hexagonal MgMn₆Sn₅Ge (space group P6mm, #183); r²SCAN+rVV10; electronic DOS in a window of about ±0.4 eV centered on the Fermi energy: 0.606 states/eV per atom; spin polarisation near the Fermi level: -37.90 %; largest local spin magnetic moment μ_spin: 3.659 μB
monoclinic Sn₃GeS₈ (space group P2/m, #10), freestanding sheet, 2-layer; PBE0@PBE; calculated band gap: 2.70 eV
tetragonal Ga₂AlPAs₂ (space group I4̄m2, #119), neutral Al-on-P antisite defect (Al(P)), (001) biaxial strain ε = +2% (indexed on the ordered crystal's axes), 30 atoms per cell, elemental reference states; PET-OMat-S (machine-learned potential); defect formation energy: 2.30 eV
Mg3Sb2 (space group P-3m1), Ga substituting for Mg (7-fold site), 1 in 27; r²SCAN; a: 4.569 Å; mean dopant–neighbour distance over the 7 closest atoms: 2.965 Å; change in average atomic volume: -0.274 %
(110) orthorhombic LaSO surface (space group Cmce, #64), 10.7 Å thick film; MACE-MPA-0+D3(BJ) (machine-learned potential); surface energy σ: 1.22 J m-2
rhombohedral ScInAlGaO₆ (space group R3, #146); MACE-MPA-0 (machine-learned potential); elastic stiffness c44: 77.10 GPa; highest zone-center phonon frequency of the computed cell: 647.5 cm^-1; Poisson's ratio from the Hill-averaged bulk and shear moduli: 0.308; polycrystalline longitudinal elastic wave velocity v_l: 7.353 km/s; isotropic aggregate V_S: 3.875 km/s; elastic-constant Debye temperature T_D: 581.7 K
monoclinic BiSb₃SeTe₅ (space group Cm, #8), neutral Sb-site vacancy (V(Sb)) (site 3 of 3), supercell size: 30 atoms, reference: pure elements; PET-OMat-S+D3(BJ) (machine-learned potential); defect formation energy: 1.42 eV
Ru2PAs (space group Pmn21), (100) surface, 8.0 Å film; PBEsol; electronic DOS in a window of about ±0.2 eV centered on the Fermi energy: 0.649 states/eV per atom
orthorhombic YbScSi₂ (space group Amm2, #38), Ga-on-Si substitution (Ga(Si)) (8-fold site), ε_biaxial = +0.75%, strain plane (100) in the ordered-cell basis, Ga doping level 25%; PBE; a: 3.808 Å; b lattice parameter: 4.245 Å; lattice parameter c: 10.46 Å; mean dopant–neighbour distance over the 2 closest atoms: 2.497 Å; change in average atomic volume: 1.971 %
trigonal PbSi₅Ge₆ (space group P3m1, #156), Bi-on-Si substitution (Bi(Si)) (site 3 of 5), doped with 20% bismuth; SCAN; electronic DOS in a window of about ±0.4 eV centered on the Fermi energy: 0.181 states/eV per atom
NiRh2Te4 (space group Cm); PBEsol; mean interatomic distance between rhodium and its 7 nearest neighbouring atoms: 2.693 Å; mean interatomic distance between nickel and its 7 nearest neighbouring atoms: 2.649 Å
(112̄0) monoclinic Ga₂Al₃As₅ surface (space group Cm, #8), 4.0 Å thick film; r²SCAN; mean nearest-neighbor separation: 2.386 Å; film thickness t from the outermost nuclear positions: 2.467 Å; minimum distance between any two atoms: 2.383 Å